We ran PBEsol on an Al(Si) center (next to 4 Si) in trigonal GeSi₂ [P3m1] (1 in 16) and found that its lattice constant a is 3.903 Å, its lattice constant c is 9.585 Å, its mean distance from the doped site to its 4 nearest neighbours is 2.431 Å and its change in volume per atom is 1.128 %.
When Co substituting for In in CuIn2O4 [I41/amd] (1 in 8) is calculated with PBEsol, the lattice constant a is 6.231 Å, the lattice constant c is 8.791 Å, the mean distance from the doped site to its 6 nearest neighbours is 1.924 Å and the change in volume per atom is -3.586 %.
When MgO [Fm-3m] is calculated with r2SCAN, the lattice constant a is 4.195 Å, the density is 3.627 g/cm³, the mean distance to the nearest neighbour is 2.097 Å and the shortest distance between two atoms is 2.097 Å. In experiments on it, a = 4.21 Å (rock-salt, 298 K) and the density is 3.6 g/cm³ (periclase, specific gravity).
When a (100) film of NbAl3 (about 8 Å thick) is calculated with PBEsol, the lattice constant a is 3.826 Å, the lattice constant b is 8.572 Å, the mean distance to the nearest neighbour is 2.683 Å and the height between the outermost atoms is 5.754 Å.
We ran rev-vdW-DF2 on 1T-NiTe₂ [P3̄m1] and found that its lattice constant a is 3.864 Å and its lattice constant c is 5.257 Å. Experiment gives NiTe2 (P-3m1) a = 3.869, c = 5.308 Å (melonite, cadmium iodide type).
When L10 CoNi [P4/mmm] is calculated with PBEsol, the lattice constant a is 2.422 Å, the lattice constant c is 3.535 Å, the density is 9.418 g/cm³, the mean distance to the nearest neighbour is 2.422 Å and the shortest distance between two atoms is 2.422 Å.
We ran r2SCAN on a N(O) center (4-fold site) in M'-YTaO₄ (6.25% N) and found that its lattice constant a is 5.088 Å, its lattice constant b is 5.478 Å, its lattice constant c is 5.371 Å, its mean distance from the doped site to its nearest neighbour is 1.997 Å and its change in volume per atom is 0.678 %.
We ran PBEsol on a Sb(Te) center (site 2 of 2) in trigonal K₉Te₃H₂F [P3̄m1] (1 in 6) and found that its lattice constant a is 7.424 Å, its lattice constant c is 9.125 Å, its mean distance from the doped site to its 12 nearest neighbours is 3.736 Å and its change in volume per atom is 0.672 %.
We ran PBE on a F(O) center (2-fold site) in trigonal BaSr₂MgGe₂O₈ [P3̄m1] (1 in 16) and found that its lattice constant a is 5.687 Å, its lattice constant c is 7.321 Å, its mean distance from the doped site to its nearest neighbour is 2.217 Å and its change in volume per atom is 1.912 %.
We ran PBE on a sheet of GaTe and found that its lattice constant a is 4.137 Å, its lattice constant b is 23.91 Å and its height between the outermost atoms is 5.462 Å.
When chalcopyrite AgInS₂ [I4̄2d] is calculated with PBE, the lattice constant a is 5.926 Å, the lattice constant c is 11.50 Å, the density is 4.720 g/cm³, the mean distance to the nearest neighbour is 2.525 Å and the shortest distance between two atoms is 2.509 Å. Experimentally, it has a = 5.82 Å (chalcopyrite, 300 K) and a density of 5 g/cm³ (chalcopyrite, X-ray).
When a Ge(Al) center in hexagonal Zr₁₀Al₃Sb₃ [P6̄2m] (1 in 6) is calculated with PBE, the lattice constant a is 8.363 Å, the lattice constant c is 5.722 Å, the mean distance from the doped site to its 11 nearest neighbours is 3.037 Å and the change in volume per atom is -0.398 %.
When Se substituting for Cl in CaFCl [Pmmn] (under +1.2% of biaxial strain in the (100) plane, 12.5% Se) is calculated with PBE, the lattice constant a is 3.912 Å, the lattice constant b is 3.952 Å, the lattice constant c is 7.042 Å, the mean distance from the doped site to its 13 nearest neighbours is 3.217 Å and the change in volume per atom is 0.891 %.
When rhombohedral ordered Mg₀.₅Zn₀.₅O [R3̄m] is calculated with PBEsol, the lattice constant a is 3.007 Å, the lattice constant c is 14.62 Å, the density is 5.296 g/cm³, the mean distance to the nearest neighbour is 2.112 Å and the shortest distance between two atoms is 2.104 Å.
We ran r²SCAN+rVV10 on monoclinic ZrMoTe₄ [P2₁/m] and found that its lattice constant a is 6.549 Å, its lattice constant b is 3.702 Å and its lattice constant c is 14.03 Å.
When monoclinic ScYSi₂O₇ [C2] is calculated with r2SCAN, the lattice constant a is 6.716 Å, the lattice constant b is 8.680 Å and the lattice constant c is 4.683 Å.
We ran PBE on Mg2Cd2Se3Te [P3m1] and found that its lattice constant a is 4.405 Å, its lattice constant c is 14.31 Å, its density is 4.405 g/cm³, its mean distance to the nearest neighbour is 2.651 Å and its shortest distance between two atoms is 2.592 Å.
We ran PBE on a S(Bi) center (site 2 of 2) in tetragonal Ga₄Bi₃Sb [I4mm] (1 in 12) and found that its lattice constant a is 6.540 Å, its lattice constant c is 10.11 Å, its mean distance from the doped site to its 4 nearest neighbours is 2.551 Å and its change in volume per atom is -0.672 %.
When a C(N) center (site 4 of 4) in rhombohedral Ge₂SiN₄ [R3m] (12.5% C) is calculated with PBEsol, the lattice constant a is 5.707 Å, the lattice constant c is 14.26 Å, the mean distance from the doped site to its 4 nearest neighbours is 1.955 Å and the change in volume per atom is 1.992 %.
We ran PBE on CuAu-ordered Al₀.₅Ga₀.₅As [P4̄m2] and found that its lattice constant a is 4.062 Å and its lattice constant c is 5.723 Å.
We ran PBE on a N(O) center (2-fold site) in hexagonal Al₂H₃P₃O₉ [P6₃/m] (1 in 18) and found that its lattice constant a is 8.068 Å, its lattice constant c is 7.199 Å, its mean distance from the doped site to its nearest neighbour is 1.611 Å and its change in volume per atom is 0.386 %.
When rhombohedral Ti₂NP [R3̄m] is calculated with PBE, the lattice constant a is 3.178 Å and the lattice constant c is 16.98 Å.
We ran PBEsol on rhombohedral In₂GaAlN₄ [R3m] and found that its lattice constant a is 3.323 Å, its lattice constant c is 32.92 Å, its density is 6.052 g/cm³, its mean distance to the nearest neighbour is 1.987 Å and its shortest distance between two atoms is 1.885 Å.
We ran r2SCAN on orthorhombic RbKS₃ [Cmc2₁] and found that its lattice constant a is 7.518 Å, its lattice constant b is 10.02 Å, its lattice constant c is 7.634 Å, its density is 2.549 g/cm³, its mean distance to the nearest neighbour is 2.544 Å and its shortest distance between two atoms is 2.083 Å.